First-principles data

bcc Mo asymmetric Σ75 (3 -4 0)/(2 -11 10) GB, 52.2° misorientation, with interstitial O, site no. 58 of 142 in order of increasing energy from a machine-learning potential, 0.67 solutes per nm² by RPBE (remark: not checked against measurements; it moved off that site as it relaxed) => segregation energy vs. lowest-energy bulk site in Mo (E_seg < 0: bound) -2.12 eV